Relaxed structures from a DFT study of these cases:
- an O vacancy with added 2 H near the interface of orthorhombic Hf0.5Zr0.5O2(100) on amorphous SiO2
- an O vacancy near the interface of orthorhombic Hf0.5Zr0.5O2(100) on amorphous SiO2

They can include metastable forms and reference structures, such as a clean host or a free molecule. Learned potentials proposed many of the starting structures, and made any amorphous part.

A periodic cell (H2Hf25O173Si37Zr25, charge +1, net moment 1 μB), relaxed in HSE06:
262
Lattice="11.3069 0 0 0.0483 11.343 0 0 0 25.8547" pbc="T T T"
O 9.685 8.004 0.018
O 11.198 10.281 0.05
O 6.746 1.083 0.187
O 2.876 6.02 0.181
O 4.961 7.659 0.226
O 9.312 1.913 0.293
O 0.331 6.79 0.332
O 7.27 8.862 0.263
O 4.905 4.158 0.435
O 2.452 10.938 0.373
Zr 2.422 1.851 0.948
Hf 1.083 4.976 0.925
Zr 9.112 4.14 0.957
Hf 3.565 9.308 1.033
Zr 11.292 8.615 1.191
Zr 4.647 5.872 1.306
Zr 6.838 10.705 1.281
Hf 10.469 0.63 1.435
Hf 5.921 2.799 1.378
Hf 8.233 7.422 1.416
O 4.246 1.636 1.794
O 8.798 10.769 1.758
O 10.905 3.739 1.854
O 6.574 6.257 1.933
O 1.863 8.479 1.883
O 2.016 3.437 2.435
O 5.332 10.115 2.417
O 0.932 1.124 2.464
O 7.691 3.361 2.454
O 8.883 5.639 2.605
O 4.177 7.938 2.642
O 9.913 7.958 2.563
O 3.236 5.616 2.696
O 11.041 10.258 2.684
O 6.485 1.049 2.757
O 0.718 6.17 2.945
O 5.303 4.052 3.035
O 7.498 8.725 2.966
O 3.022 10.766 3.033
O 9.795 1.654 3.112
Zr 4.597 0.527 3.612
Zr 0.252 2.874 3.619
Zr 2.428 7.371 3.582
Zr 7.06 5.14 3.663
Zr 9.277 9.746 3.707
Hf 7.953 1.846 4.034
Hf 3.421 4.074 4.009
Hf 10.327 6.317 4.009
Hf 5.66 8.618 3.966
Hf 1.264 10.916 3.978
O 3.492 1.997 4.46
O 10.33 4.274 4.537
O 1.266 8.822 4.497
O 8.13 11.151 4.54
O 5.841 6.541 4.583
O 0.521 1.312 5.032
O 9.624 8.139 5.043
O 5.088 10.364 5.032
O 7.297 3.6 5.091
O 2.746 5.86 5.141
O 1.674 3.581 5.236
O 3.926 8.122 5.214
O 8.454 5.883 5.253
O 10.739 10.408 5.265
O 6.206 1.327 5.352
O 7.023 8.879 5.635
O 4.636 4.255 5.727
O 0.187 6.553 5.725
O 2.478 11.104 5.72
O 9.185 2.067 5.768
Zr 4.45 6.356 6.218
Zr 2.313 1.819 6.285
Zr 9.087 4.113 6.305
Zr 0.132 8.666 6.257
Zr 6.872 10.923 6.289
Hf 8.257 7.558 6.542
Hf 10.376 0.651 6.606
Hf 3.666 9.704 6.605
Hf 5.852 2.904 6.687
Hf 1.334 5.146 6.682
H 6.443 6.589 7.011
H 6.254 5.6 7.05
O 1.959 8.563 7.13
O 4.135 1.747 7.191
O 10.901 4.053 7.212
O 8.701 10.845 7.172
O 0.833 1.155 7.596
O 9.961 7.971 7.639
O 5.421 10.241 7.647
O 3.139 5.651 7.702
O 7.656 3.43 7.766
O 8.599 5.795 7.838
O 4.308 7.955 7.805
O 11.061 10.237 7.819
O 1.966 3.405 7.943
O 6.533 1.164 7.985
O 7.553 8.598 8.277
O 9.788 1.746 8.43
O 0.76 6.283 8.359
O 3.085 10.822 8.37
O 5.244 3.883 8.478
Zr 2.522 7.438 8.877
Zr 9.255 9.752 8.883
Zr 4.757 0.648 8.97
Zr 0.177 2.874 8.966
Zr 6.953 5.111 9.041
Hf 10.194 6.401 9.174
Hf 5.735 8.716 9.249
Hf 1.24 10.829 9.152
Hf 7.956 1.896 9.367
Hf 3.409 4.019 9.366
O 5.734 6.588 9.561
O 1.235 8.775 9.643
O 10.291 4.347 9.819
O 3.535 1.963 10.005
O 8.316 11.268 9.965
O 0.645 1.215 10.116
O 9.613 8.145 10.207
O 5.188 10.464 10.23
O 2.739 5.827 10.254
O 8.437 5.946 10.432
O 10.733 10.371 10.364
O 7.324 3.679 10.459
O 3.929 8.186 10.486
O 6.208 1.443 10.643
O 1.612 3.546 10.635
O 7.043 8.951 10.899
O 4.697 4.322 11.043
O 11.308 6.542 10.998
O 2.284 10.847 11.12
O 9.186 2.204 11.158
Zr 4.456 6.404 11.424
Zr 0.143 8.653 11.434
Zr 2.185 1.543 11.533
Zr 9.074 4.268 11.54
Hf 10.011 0.402 11.682
Zr 6.747 10.95 11.685
Hf 8.252 7.564 11.822
Hf 1.248 5.279 11.857
Hf 5.908 3.035 12.145
O 6.388 6.414 12.103
O 1.847 8.214 12.243
Hf 3.363 9.498 12.31
O 10.888 3.994 12.528
O 0.286 1.484 12.618
O 8.468 11.108 12.579
O 3.037 5.817 12.826
O 9.904 8.186 12.866
O 10.986 10.319 12.94
O 3.485 0.999 12.969
O 8.777 5.817 13.001
O 4.622 7.767 13.133
O 5.171 10.397 13.077
O 6.098 1.261 13.152
O 7.455 3.826 13.237
O 1.905 3.279 13.281
Si 0.297 2.869 13.431
Si 6.11 7.268 13.528
O 7.291 8.316 13.491
O 4.535 3.419 13.577
Si 4.799 0.504 13.793
O 0.831 5.864 13.765
Si 10.349 9.27 14.019
Si 7.804 5.177 14.154
O 2.702 9.858 14.151
Si 2.306 6.129 14.32
Si 3.172 3.507 14.399
O 6.47 6.051 14.571
O 0.324 8.7 14.8
O 11.038 2.673 14.877
O 9.22 9.586 15.127
O 2.909 4.893 15.173
O 2.566 7.451 15.18
Si 1.885 8.927 15.174
O 4.757 0.661 15.414
O 2.869 2.348 15.485
O 8.662 5.008 15.501
O 0.361 0.291 15.99
Si 11.056 1.76 16.213
Si 4.106 1.82 16.38
O 5.06 3.139 16.535
O 9.52 7.352 16.46
O 9.504 1.567 16.608
Si 9.224 8.941 16.634
Si 9.398 5.771 16.742
O 1.798 9.551 16.68
O 10.787 4.998 17.049
Si 0.563 10.487 17.15
O 0.535 2.63 17.323
O 7.49 3.061 17.324
O 7.804 9.153 17.434
O 10.471 9.673 17.385
Si 6.034 3.575 17.753
O 3.677 1.385 17.882
Si 8.689 2.157 17.868
Si 11.068 3.806 18.126
O 6.093 5.15 18.144
O 8.627 5.57 18.128
O 0.883 11.304 18.51
O 8.073 0.934 18.704
O 9.723 3.087 18.707
Si 7.084 8.917 18.901
O 5.549 2.749 19.05
Si 7.323 5.808 19.012
O 5.471 9.068 19.192
Si 4.248 1.845 19.349
O 0.638 4.33 19.346
O 7.3 7.379 19.292
O 1.262 6.893 19.697
O 7.804 9.949 19.915
Si 8.455 0.053 19.997
Si 0.323 10.935 19.982
O 4.707 0.538 20.15
O 0.553 9.36 20.093
O 10.079 11.244 20.088
O 3.286 2.657 20.385
O 7.45 5.063 20.43
Si 1.147 5.429 20.379
O 3.086 8.706 20.402
Si 1.552 8.222 20.577
Si 4.689 8.791 20.608
O 2.619 5.088 20.914
O 0.996 0.423 21.144
O 5.067 4.357 21.222
O 8.003 0.865 21.294
Si 3.555 3.901 21.422
O 5.196 7.447 21.361
Si 4.686 0.161 21.726
Si 6.572 4.61 21.702
O 0.186 5.518 21.684
O 5.042 9.932 21.705
O 1.09 7.93 22.107
O 7.21 3.246 22.261
O 3.265 0.435 22.388
Si 7.241 1.653 22.439
Si 1.691 0.645 22.565
O 5.757 1.035 22.559
O 6.494 5.762 22.843
Si 0.459 6.622 22.842
Si 5.472 7.019 22.898
O 3.346 3.666 23.019
O 1.378 2.117 23.166
O 4.098 6.684 23.669
O 10.407 6.783 23.698
O 1.233 10.917 23.684
O 8.086 1.415 23.805
O 6.186 8.215 23.754
O 1.613 6.216 23.886
Si 2.492 2.849 24.125
Si 2.836 6.946 24.674
O 3.303 1.755 24.979
O 2.675 8.475 25.173
Si 7.931 1.923 25.299
Si 10.186 6.461 25.282
Si 5.898 8.685 25.251
Si 1.143 11.111 25.265
O 1.859 3.588 25.485
O 10.67 4.811 25.532
O 5.223 10.109 25.643
O 7.441 3.421 25.672
O 0.596 1.233 25.795
O 8.64 5.918 25.85

A periodic cell (H2Hf25O173Si37Zr25, charge +1, net moment 1 μB), relaxed in HSE06:
262
Lattice="11.3069 0 0 0.0483 11.343 0 0 0 25.8547" pbc="T T T"
O 9.687 8.017 0.033
O 11.21 10.287 0.067
O 6.77 1.048 0.181
O 2.862 6.012 0.245
O 4.964 7.638 0.249
O 9.328 1.893 0.274
O 7.269 8.849 0.256
O 4.885 4.083 0.4
O 0.306 6.779 0.367
O 2.456 10.946 0.401
Zr 2.436 1.873 0.949
Zr 9.137 4.124 0.899
Hf 1.058 4.954 0.908
Hf 3.555 9.321 1.082
Zr 4.694 5.806 1.23
Zr 11.306 8.623 1.21
Zr 6.867 10.685 1.292
Hf 5.938 2.758 1.38
Hf 8.241 7.415 1.415
Hf 10.489 0.634 1.452
O 4.253 1.617 1.787
O 10.919 3.704 1.828
O 8.815 10.767 1.77
O 6.615 6.173 1.874
O 1.858 8.47 1.924
O 7.759 3.328 2.425
O 2.062 3.514 2.425
O 5.354 10.168 2.45
O 0.963 1.15 2.476
O 8.948 5.616 2.553
O 9.928 7.948 2.579
O 4.172 8.038 2.696
O 11.053 10.262 2.701
O 6.502 1.063 2.752
O 3.515 5.694 2.845
O 7.486 8.719 2.949
O 5.369 3.969 3.028
O 0.785 6.132 2.976
O 9.821 1.64 3.128
O 3.033 10.777 3.059
Zr 4.609 0.568 3.624
Zr 0.278 2.883 3.627
Zr 7.187 5.021 3.584
Zr 2.452 7.384 3.661
Zr 9.287 9.722 3.731
H 5.022 6.29 3.79
Hf 7.982 1.804 4.043
Hf 10.359 6.313 4.015
Hf 5.642 8.736 3.985
Hf 1.273 10.915 4.003
Hf 3.442 4.083 4.076
O 5.769 6.503 4.386
O 3.501 2.012 4.485
O 10.325 4.268 4.519
O 1.262 8.823 4.53
O 8.111 11.115 4.544
O 0.518 1.315 5.038
O 7.334 3.563 5.056
O 9.588 8.117 5.062
O 5.07 10.417 5.06
O 1.683 3.574 5.242
O 2.738 5.846 5.197
O 8.415 5.866 5.195
O 3.96 8.137 5.253
O 10.724 10.4 5.281
O 6.216 1.319 5.353
O 6.983 8.849 5.638
O 4.726 4.284 5.723
O 0.169 6.547 5.735
O 2.461 11.104 5.744
O 9.186 2.048 5.777
Zr 2.293 1.81 6.314
Zr 9.09 4.105 6.308
Zr 0.091 8.655 6.292
Zr 6.853 10.922 6.32
Zr 4.529 6.34 6.367
Hf 10.363 0.642 6.63
Hf 8.172 7.495 6.567
Hf 3.645 9.689 6.633
Hf 5.85 2.882 6.689
Hf 1.353 5.155 6.702
H 6.459 6.287 7.049
O 4.128 1.751 7.192
O 10.908 4.029 7.192
O 1.923 8.57 7.152
O 8.678 10.845 7.186
O 0.811 1.15 7.612
O 9.901 7.974 7.646
O 7.617 3.454 7.724
O 5.404 10.245 7.662
O 3.113 5.655 7.788
O 8.652 5.758 7.823
O 11.028 10.233 7.842
O 1.961 3.4 7.947
O 4.251 7.996 7.889
O 6.518 1.168 7.99
O 7.505 8.568 8.287
O 9.761 1.768 8.432
O 0.729 6.297 8.361
O 3.06 10.844 8.39
O 5.222 3.913 8.459
Zr 2.487 7.446 8.92
Zr 9.215 9.75 8.903
Zr 4.73 0.663 8.985
Zr 0.158 2.891 8.971
Zr 6.903 5.182 8.971
Hf 10.174 6.42 9.188
Hf 1.214 10.837 9.173
Hf 5.697 8.727 9.286
Hf 7.929 1.927 9.371
Hf 3.391 4.054 9.384
O 5.696 6.615 9.625
O 1.2 8.79 9.668
O 10.275 4.364 9.818
O 3.514 1.978 10.016
O 8.287 11.29 9.97
O 0.618 1.23 10.124
O 9.589 8.163 10.225
O 5.16 10.486 10.247
O 2.702 5.851 10.302
O 7.291 3.716 10.423
O 8.4 5.977 10.415
O 10.697 10.388 10.377
O 3.899 8.212 10.549
O 6.185 1.468 10.642
O 1.585 3.563 10.635
O 7.029 8.978 10.915
O 11.282 6.559 11.016
O 4.661 4.338 11.054
O 2.249 10.86 11.136
O 9.148 2.225 11.155
Zr 2.158 1.562 11.539
Zr 9.033 4.293 11.518
Zr 4.43 6.424 11.465
Zr 0.112 8.673 11.458
Hf 9.98 0.425 11.688
Zr 6.724 10.977 11.693
Hf 8.222 7.578 11.835
Hf 1.215 5.291 11.876
Hf 5.885 3.059 12.134
O 6.365 6.428 12.135
O 1.809 8.238 12.276
Hf 3.332 9.517 12.334
O 10.849 4.005 12.531
O 0.255 1.5 12.622
O 8.44 11.139 12.593
O 3.002 5.83 12.855
O 9.874 8.203 12.884
O 3.451 1.002 12.979
O 8.758 5.829 12.996
O 10.95 10.34 12.955
O 6.065 1.282 13.145
O 5.15 10.411 13.085
O 7.431 3.842 13.231
O 4.599 7.773 13.18
O 1.877 3.291 13.28
Si 0.265 2.885 13.434
O 7.271 8.33 13.511
O 4.507 3.43 13.577
Si 6.093 7.28 13.561
Si 4.774 0.52 13.794
O 0.793 5.866 13.789
Si 10.319 9.288 14.034
Si 7.792 5.186 14.154
O 2.683 9.865 14.183
Si 2.268 6.132 14.345
Si 3.145 3.515 14.4
O 6.467 6.061 14.598
O 0.294 8.722 14.817
O 11.035 2.685 14.89
O 9.19 9.6 15.146
O 2.876 4.891 15.19
O 2.526 7.452 15.208
Si 1.857 8.932 15.195
O 4.744 0.676 15.415
O 2.844 2.351 15.483
O 8.661 5.009 15.495
O 0.343 0.295 16.014
Si 11.042 1.768 16.222
Si 4.083 1.83 16.378
O 5.028 3.155 16.542
O 9.506 7.356 16.463
O 9.485 1.582 16.599
Si 9.201 8.943 16.645
Si 9.383 5.774 16.743
O 1.77 9.547 16.705
O 10.769 5.002 17.065
Si 0.538 10.487 17.169
O 0.512 2.631 17.344
O 7.464 3.068 17.315
O 7.779 9.139 17.447
O 10.443 9.677 17.403
Si 6.011 3.581 17.755
O 3.658 1.385 17.879
Si 8.663 2.162 17.857
Si 11.04 3.807 18.141
O 8.601 5.577 18.124
O 6.07 5.153 18.162
O 0.864 11.288 18.537
O 8.049 0.927 18.68
O 9.69 3.088 18.71
Si 7.06 8.909 18.913
O 5.536 2.743 19.048
Si 7.307 5.807 19.023
O 5.446 9.049 19.199
Si 4.235 1.839 19.343
O 7.285 7.376 19.322
O 0.599 4.329 19.371
O 1.235 6.891 19.713
O 7.767 9.957 19.92
Si 8.423 0.06 19.984
Si 0.286 10.924 20
O 4.699 0.534 20.145
O 0.505 9.348 20.135
O 10.044 11.243 20.089
O 3.272 2.651 20.378
O 7.442 5.059 20.441
Si 1.13 5.427 20.392
O 3.057 8.725 20.387
Si 1.533 8.222 20.587
Si 4.657 8.787 20.612
O 2.608 5.084 20.907
O 0.952 0.413 21.167
O 5.055 4.353 21.215
O 7.968 0.893 21.266
Si 3.544 3.894 21.412
O 5.13 7.439 21.385
Si 4.671 0.159 21.721
Si 6.554 4.611 21.708
O 0.192 5.514 21.716
O 5.022 9.929 21.706
O 1.126 7.917 22.131
O 7.186 3.252 22.285
O 3.246 0.436 22.371
Si 7.221 1.656 22.435
Si 1.674 0.639 22.571
O 5.739 1.03 22.562
O 6.465 5.765 22.848
Si 0.471 6.623 22.864
Si 5.435 7.015 22.915
O 3.338 3.656 23.009
O 1.362 2.113 23.166
O 4.084 6.66 23.725
O 10.415 6.816 23.705
O 1.243 10.913 23.704
O 8.084 1.396 23.787
O 6.147 8.218 23.762
O 1.601 6.21 23.937
Si 2.486 2.839 24.115
Si 2.821 6.94 24.725
O 3.291 1.741 24.97
O 2.661 8.467 25.223
Si 7.943 1.895 25.285
Si 10.182 6.477 25.281
Si 5.882 8.677 25.267
Si 1.155 11.118 25.283
O 1.863 3.59 25.469
O 10.673 4.808 25.494
O 7.449 3.394 25.658
O 5.209 10.092 25.681
O 0.609 1.241 25.809
O 8.646 5.923 25.822

A periodic cell (H2Hf25O173Si37Zr25), relaxed in HSE06:
262
Lattice="11.3069 0 0 0.0483 11.343 0 0 0 25.8547" pbc="T T T"
O 9.703 7.999 0.026
O 11.213 10.259 0.064
O 6.754 1.075 0.188
O 2.891 6.008 0.17
O 4.965 7.659 0.25
O 9.322 1.901 0.285
O 0.353 6.791 0.328
O 7.279 8.862 0.255
O 4.918 4.157 0.418
O 2.461 10.933 0.378
Zr 2.417 1.842 0.956
Zr 9.124 4.14 0.951
Hf 1.102 4.982 0.954
Hf 3.569 9.314 1.082
Zr 11.311 8.6 1.22
Zr 4.656 5.857 1.315
Zr 6.844 10.698 1.294
Hf 10.469 0.615 1.443
Hf 5.921 2.797 1.375
Hf 8.241 7.42 1.411
O 4.248 1.634 1.782
O 10.912 3.737 1.85
O 8.799 10.766 1.759
O 6.59 6.243 1.911
O 1.878 8.464 1.901
O 2.01 3.424 2.43
O 7.694 3.354 2.44
O 5.331 10.102 2.422
O 0.936 1.109 2.458
O 8.901 5.632 2.588
O 9.914 7.949 2.569
O 3.208 5.606 2.668
O 4.181 7.926 2.686
O 11.034 10.247 2.701
O 6.481 1.046 2.757
O 0.722 6.168 2.945
O 7.497 8.725 2.947
O 5.299 4.069 3.016
O 3.026 10.753 3.014
O 9.8 1.659 3.101
Zr 4.597 0.528 3.615
Zr 0.248 2.866 3.622
Zr 2.45 7.342 3.64
Zr 7.087 5.134 3.651
Zr 9.263 9.728 3.733
Hf 7.956 1.852 4.034
Hf 3.41 4.082 4.007
Hf 10.329 6.316 4.02
Hf 5.667 8.617 3.992
Hf 1.271 10.904 3.983
O 3.471 1.987 4.432
O 10.331 4.269 4.526
O 1.297 8.821 4.51
O 8.148 11.176 4.534
O 5.879 6.521 4.564
O 0.523 1.301 5.021
O 9.627 8.122 5.045
O 5.089 10.375 5.026
O 7.313 3.604 5.078
O 2.795 5.85 5.147
O 1.667 3.58 5.227
O 8.474 5.881 5.237
O 4.013 8.087 5.288
O 10.744 10.396 5.27
O 6.215 1.356 5.352
O 7.091 8.943 5.586
O 4.581 4.196 5.719
O 0.221 6.549 5.71
O 2.489 11.101 5.712
O 9.202 2.074 5.758
Zr 2.329 1.813 6.276
Zr 9.098 4.121 6.304
Zr 4.64 6.283 6.301
Zr 0.118 8.653 6.262
Zr 6.873 10.955 6.288
Hf 10.381 0.654 6.601
Hf 8.185 7.545 6.552
Hf 3.666 9.682 6.61
Hf 5.87 2.959 6.702
Hf 1.389 5.152 6.673
H 6.223 5.132 7.01
H 6.331 7.063 7.01
O 1.937 8.575 7.136
O 4.143 1.736 7.169
O 10.918 4.061 7.198
O 8.707 10.873 7.173
O 0.84 1.157 7.583
O 9.936 7.964 7.631
O 5.425 10.235 7.624
O 3.191 5.638 7.724
O 7.71 3.39 7.785
O 8.598 5.788 7.821
O 11.065 10.235 7.818
O 1.978 3.406 7.938
O 4.244 8.002 7.887
O 6.542 1.154 7.981
O 0.766 6.283 8.344
O 7.569 8.652 8.299
O 9.805 1.737 8.436
O 3.087 10.839 8.37
O 5.24 3.755 8.56
Zr 4.755 0.669 8.948
Zr 0.178 2.88 8.947
Zr 2.511 7.437 8.886
Zr 9.261 9.769 8.872
Zr 6.919 5.117 8.957
Hf 1.245 10.832 9.144
Hf 10.186 6.411 9.157
Hf 5.73 8.714 9.228
Hf 7.952 1.911 9.358
Hf 3.403 4.017 9.382
O 5.697 6.566 9.559
O 1.236 8.784 9.655
O 10.291 4.356 9.804
O 3.523 1.952 10.02
O 8.331 11.276 9.986
O 0.659 1.219 10.102
O 9.612 8.158 10.205
O 5.205 10.472 10.195
O 2.728 5.835 10.27
O 7.308 3.7 10.44
O 8.424 5.964 10.401
O 10.737 10.383 10.364
O 3.928 8.196 10.542
O 6.21 1.45 10.64
O 1.604 3.553 10.633
O 7.023 8.947 10.916
O 11.3 6.55 10.987
O 4.666 4.32 11.073
O 2.282 10.84 11.131
O 9.175 2.219 11.15
Zr 4.45 6.405 11.438
Zr 0.129 8.664 11.428
Zr 2.174 1.539 11.53
Zr 9.058 4.284 11.502
Hf 9.977 0.407 11.668
Zr 6.734 10.952 11.669
Hf 1.234 5.287 11.849
Hf 8.242 7.567 11.807
Hf 5.904 3.041 12.126
O 6.385 6.415 12.105
O 1.817 8.216 12.269
Hf 3.348 9.483 12.31
O 10.873 4.003 12.513
O 0.262 1.49 12.605
O 8.448 11.116 12.589
O 3.017 5.823 12.834
O 9.893 8.189 12.865
O 10.966 10.33 12.937
O 3.46 1.005 12.986
O 8.774 5.817 12.984
O 6.079 1.263 13.142
O 5.151 10.399 13.064
O 7.452 3.821 13.231
O 4.617 7.751 13.169
O 1.892 3.277 13.276
Si 0.281 2.876 13.411
Si 6.113 7.262 13.536
O 7.295 8.306 13.502
O 4.532 3.417 13.584
Si 4.784 0.506 13.783
O 0.809 5.859 13.768
Si 10.332 9.279 14.01
Si 7.809 5.171 14.138
O 2.698 9.849 14.168
Si 2.283 6.127 14.323
Si 3.162 3.506 14.389
O 6.479 6.04 14.575
O 0.3 8.719 14.812
O 11.032 2.684 14.865
O 9.201 9.595 15.123
O 2.891 4.888 15.172
O 2.528 7.442 15.2
Si 1.866 8.927 15.18
O 4.753 0.659 15.41
O 2.862 2.352 15.486
O 8.674 5.008 15.487
O 0.355 0.302 15.985
Si 11.057 1.775 16.199
Si 4.101 1.82 16.371
O 5.061 3.134 16.537
O 9.509 7.361 16.462
O 9.506 1.583 16.603
Si 9.21 8.951 16.624
Si 9.393 5.776 16.731
O 1.776 9.554 16.69
O 10.786 5.016 17.054
Si 0.544 10.499 17.147
O 0.535 2.645 17.311
O 7.49 3.061 17.336
O 7.788 9.158 17.426
O 10.447 9.69 17.384
Si 6.03 3.57 17.755
O 3.673 1.387 17.878
Si 8.698 2.163 17.869
Si 11.072 3.818 18.121
O 6.082 5.147 18.146
O 8.614 5.568 18.113
O 0.85 11.328 18.506
O 8.097 0.93 18.704
O 9.731 3.095 18.708
Si 7.078 8.918 18.894
Si 7.316 5.807 19.004
O 5.547 2.743 19.053
O 5.467 9.07 19.193
Si 4.242 1.843 19.346
O 0.645 4.337 19.343
O 7.295 7.379 19.282
O 1.281 6.894 19.694
O 7.801 9.947 19.909
Si 8.456 0.049 20.003
Si 0.321 10.936 19.982
O 4.696 0.533 20.146
O 0.571 9.362 20.058
O 10.075 11.225 20.127
O 3.286 2.656 20.386
O 7.446 5.067 20.425
Si 1.158 5.433 20.378
O 3.094 8.711 20.416
Si 1.558 8.227 20.572
Si 4.697 8.796 20.617
O 2.628 5.087 20.91
O 1.002 0.413 21.148
O 5.071 4.348 21.232
O 7.985 0.865 21.289
Si 3.557 3.896 21.43
O 5.208 7.454 21.368
Si 4.684 0.167 21.727
Si 6.576 4.613 21.704
O 0.196 5.527 21.681
O 5.059 9.941 21.707
O 1.071 7.948 22.095
O 7.225 3.252 22.257
O 3.263 0.425 22.388
Si 7.239 1.659 22.442
Si 1.689 0.639 22.576
O 5.747 1.058 22.552
O 6.503 5.767 22.841
Si 0.464 6.634 22.842
Si 5.478 7.024 22.908
O 3.337 3.662 23.022
O 1.375 2.113 23.164
O 4.105 6.686 23.671
O 10.415 6.784 23.698
O 1.234 10.908 23.689
O 8.083 1.408 23.802
O 6.183 8.22 23.767
O 1.63 6.238 23.87
Si 2.485 2.844 24.135
Si 2.846 6.955 24.684
O 3.297 1.743 24.973
O 2.689 8.48 25.185
Si 7.938 1.914 25.303
Si 10.203 6.46 25.288
Si 5.893 8.686 25.269
Si 1.149 11.095 25.276
O 1.859 3.583 25.492
O 10.688 4.814 25.536
O 7.451 3.414 25.663
O 5.224 10.109 25.657
O 0.595 1.218 25.791
O 8.652 5.915 25.836
